DFT results

When Ti3V3Au2 [R32] is calculated with r²SCAN, the shear modulus is 85.8 GPa, the elastic modulus (E) is 215 GPa, the Poisson coefficient is 0.25, the ρ_calc is 9.19 g/cm³, the bulk modulus under hydrostatic loading is 146 GPa and the universal anisotropy index A^U is 0.12.